{"compound": "gaseous TiMeCl3", "system": "name: trichloro(methyl)titanium", "method": "ωB97X-D3(BJ)", "distance between the titanium and carbon atoms [angstrom]": 2.015, "center–ligand internuclear distance R(Ti–Cl) [angstrom]": 2.175, "∠C–Ti–Cl [deg]": 105, "Cl–Ti–Cl valence angle [deg]": 114}
{"compound": "gaseous TiMe2", "system": "name: dimethyltitanium", "method": "ωB97X-D3(BJ)", "center–ligand internuclear distance R(Ti–C) [angstrom]": 2.114, "C–Ti–C valence angle [deg]": 123}
{"compound": "gaseous Ti(vinyl)Cl3", "system": "name: trichloro(vinyl)titanium", "method": "ωB97X-D3(BJ)", "center–ligand internuclear distance R(Ti–C) [angstrom]": 2.006, "center–ligand internuclear distance R(Ti–Cl) [angstrom]": 2.172, "minimum C-Ti-Cl angle [deg]": 104, "largest ∠C–Ti–Cl [deg]": 108, "smallest Cl–Ti–Cl bond angle [deg]": 112, "largest chlorine–titanium–chlorine bond angle [deg]": 114}
{"compound": "gaseous TiEtCl2⁺", "system": "singlet, cation of: dichloro(ethyl)titanium", "method": "ωB97X-D3(BJ)", "center–ligand internuclear distance R(Ti–C) [angstrom]": 1.976, "center–ligand internuclear distance R(Ti–Cl) [angstrom]": 2.127, "minimum C-Ti-Cl angle [deg]": 110, "largest ∠C–Ti–Cl [deg]": 111, "Cl–Ti–Cl valence angle [deg]": 121}
{"compound": "gaseous TiCpF⁻", "system": "quartet, anion of: (cyclopentadienyl)fluorotitanium", "method": "ωB97X-D3(BJ)", "remark": "a ground state's spin is unsure", "center–ligand internuclear distance R(Ti–C) [angstrom]": 2.377, "distance between the titanium and fluorine atoms [angstrom]": 1.898, "Cnt–Ti–F angle (Cnt = cyclopentadienyl centroid) [deg]": 179}
{"compound": "gaseous TiMeF2⁺", "system": "singlet, cation of: difluoro(methyl)titanium", "method": "ωB97X-D3(BJ)", "distance between the titanium and carbon atoms [angstrom]": 1.969, "center–ligand internuclear distance R(Ti–F) [angstrom]": 1.706, "∠C–Ti–F [deg]": 106, "F–Ti–F valence angle [deg]": 116}